Calculated properties

In5GaAs2P2Sb2 (C2) | HISS | volume: 27.9 Å³/atom